Calculations on Ba2SrRuSb2O6 [P-3m1] with DFT (PBEsol) yield a density of electronic states g(E) within roughly 0.4 eV on either side of the Fermi level of 0.365 states/eV per atom.